crystal, symmetry, method, calculated largest eigenvalue gap in the neighborhood of the Fermi level [eV], calculated E_LUMO − E_HOMO [eV]
ordered In0.6Ga0.4P0.8Sb0.2, No. 1, DFT-HSE06, 1.069, 1.069
MgCd2STe2, No. 8, DFT-r2SCAN, 1.320, 1.320
ScF3, R-3c, DFT-HSE06, 8.892, 8.892
Ga7N2P3As2, No. 1, r²SCAN+D3(BJ), 0.291, 0.291